Within r2SCAN+U, tetragonal Ga3CrO6 (I-4m2, tetragonal) is found to have a bulk modulus K of 175 GPa.
arsenopyrite-type RuSbTe was studied in r2SCAN+rVV10, where its rigidity modulus equals 80 GPa and its E equals 196 GPa.
Within r2SCAN+U, the wolframite-type NiWO4(010) surface (on: cation) is found to have an adsorption energy for H2O bound to a cationic metal or metalloid centre of -1.00 eV, an adsorption energy for NH3 bound to a cationic metal or metalloid centre of -1.24 eV and an E_ads(H2O) − E_ads(NH3) on a metal or metalloid ion of 0.24 eV.
monoclinic BiInO2F2 (P2/c, monoclinic) was studied in r2SCAN+rVV10, where its ΔEf equals -2.17 eV atom⁻¹.
Within PBEsol, LaYGe2 (Pmn21) is found to have a ΔEf of -0.91 eV atom⁻¹.
Within r²SCAN, Na2RaBa2HgAs2S2 (P-3m1) is found to have a calculated density of 4.95 g/cc and an atomization energy per atom of 3.35 eV atom⁻¹.
Within r²SCAN, the (131) surface of Y2GaHf3N3 (Cmcm) is found to have an E_surf of 1.77 J/m2.
tetragonal HoNi6Pt24Pb (P4/mmm, tetragonal) was studied in r²SCAN, where its energy above the lowest-energy combination of other phases equals 53 meV/atom and its D(EF) equals 0.89 per eV per atom.
trigonal Zr4Tl2C3 (P-3m1, trigonal) was studied in r²SCAN, where its calculated density equals 8.73 g/cc, its energy above the lowest-energy combination of other phases equals 71 meV/atom, its atomization energy per atom equals 6.26 eV atom⁻¹ and its D(EF) equals 0.52 per eV per atom.
Within RPA, on RPBE's structures, the monoclinic Ni2PtSi6(010) surface (C2/c, monoclinic) (sites: 2) is found to have a RPA adsorption energy of H of 0.08 eV, a CO adsorption energy E_ads calculated within the random-phase approximation (RPA) of -0.94 eV and an adsorption energy difference (H minus CO) in the random phase approximation of 1.03 eV.
Within r²SCAN, Pt5In3 (Cmmm) is found to have a rigidity modulus of 49 GPa and an E of 135 GPa.
Within r²SCAN, rhombohedral V3Fe3Si2 (R-3m, rhombohedral) is found to have a maximum on-site magnetic moment of 2.03 Bohr magnetons, a net magnetization of 0.00 T, an abs(P(EF)) of 0.00 % and a lowest energy among non-FM spin configurations, referenced to FM of -17 meV per magnetic atom.
the monoclinic RbScTe2O8(010) surface (P2/c, monoclinic) was studied in r2SCAN+rVV10, where its VBM depth below vacuum (semi-local functional) equals 6.78 eV and its semi-local DFT electron affinity (EA) equals 4.62 eV.
Within HSE06, tetragonal CdZn2BeTe4 (I-42m, tetragonal) is found to have a calculated direct gap Eg^dir of 2.52 eV.
Sr2CdTeO6 (P21/c) was studied in r2SCAN+rVV10, where its calculated density equals 6.23 g/cc, its energy above the lowest-energy combination of other phases equals -34 meV/atom and its atomization energy per atom equals 4.73 eV atom⁻¹.
Within r²SCAN, triclinic NiFeHf3Mo17S39 (P1, triclinic) is found to have a ΔEf of -0.96 eV atom⁻¹.
orthorhombic ZnBeO2 (Pna21, orthorhombic) was studied in r²SCAN, where its atomic volume equals 9.0 Å³ per atom.
orthorhombic Ag12Ti5SnS18 (C2221, orthorhombic) was studied in r2SCAN+rVV10, where its calculated density equals 5.42 g/cc, its energy above the lowest-energy combination of other phases equals 19 meV/atom and its atomization energy per atom equals 4.09 eV atom⁻¹.
Within r2SCAN+rVV10, the alpha-LiGaO2(10-14) surface is found to have an ionization potential (IP) of 6.06 eV.
tetragonal Mg4CuZn4AlSi10P20 (I-4, tetragonal) was studied in r²SCAN, where its rigidity modulus equals 49 GPa and its E equals 125 GPa.
Within r2SCAN+U, a neutral vacancy on the oxygen sublattice (VO) in hexagonal KSr5Mn6O18 (P63/mcm, hexagonal) is found to have a vacancy-induced change in total magnetic moment of 0.00 Bohr magnetons.
Within r²SCAN, monoclinic Hf5N6 (C2/m, monoclinic) is found to have a rigidity modulus of 165 GPa and an E of 401 GPa.
Ti2VMo3Os (Pnma) was studied in r²SCAN, where its ΔEf equals -0.32 eV atom⁻¹.
Rb2CaSnO4 (I-4) was studied in r2SCAN+rVV10, where its calculated density equals 4.11 g/cc, its energy above the lowest-energy combination of other phases equals 83 meV/atom and its atomization energy per atom equals 4.42 eV atom⁻¹.
monoclinic TiGe2F8 (C2/c, monoclinic) was studied in r2SCAN+U+rVV10, where its bulk modulus K equals 21 GPa.
Within r2SCAN, from the Fermi surface, YRu2Si2 (I4/mmm) is found to have an average plasma frequency of 4.72 eV.
rhombohedral Ni2IrPt (R-3m, rhombohedral) was studied in r²SCAN, where its atomic volume equals 13.0 Å³ per atom.
Within derived from HSE06, and from the study of self-trapping (r2SCAN, with the carrier's self-interaction removed), with any spin-orbit correction, tetragonal CaSiN2 (I-42d, tetragonal) is found to have a calculated bandgap with any SOC correction, minus the depth of the hole polaron level of 4.29 eV.
Within GW (G0W0@r2SCAN), triclinic Cs2Rb3Sr2Ta2O8F3 (P-1, triclinic) (start: r²SCAN) is found to have a calculated band-gap energy of 6.23 eV.
the triclinic ordered K0.25Na0.75PtAsS2(001) surface (P1, triclinic) (against: InP) was studied in band alignment in G0W0 (on r2SCAN's bands) (remark: from the mean of two faces 0.4 eV apart), where its quasiparticle ionisation energy (IE) from G_0W_0 equals 5.52 eV, its EA (G0W0) equals 2.88 eV, its conduction-band discontinuity ΔEC with respect to InP (one-shot GW, lowest-energy surface) equals 1.66 eV, its G0W0 valence band offset (hole barrier) from InP at the most stable surface equals -0.46 eV and its G0W0 barrier min(Φe, Φh) for injection from InP equals -0.46 eV.
Within r2SCAN, against HSE06's band edges, interstitial H in Ag2CuPO4 (P1) is found to have an EC − ED of 0.34 eV, a distance of the deepest charge transition level from the closer band edge of 0.34 eV, an acceptor ionization energy ΔEA from the valence band edge of 1.55 eV and a formation energy of interstitial H⁺ with the Fermi level at the valence band maximum of -0.05 eV.
The (131) surface of Ni5CuB6 (Amm2) (no spin) was studied in r²SCAN, where its E_surf equals 1.48 J/m2.